DFT results

Formula	Symmetry	Theory	Result
CaSnBr4	Pmc21	r2SCAN+rVV10	magnetization M 0.00 μB per atom
Eu2Li2SbAs	P2_1/m	DFT (r2SCAN)	maximum local magnetic moment 6.88 μB; saturation magnetic polarisation Js 1.14 T; magnitude of the spin polarization at the Fermi level 100 %; lowest energy among non-FM spin configurations, referenced to FM 8 meV per magnetic atom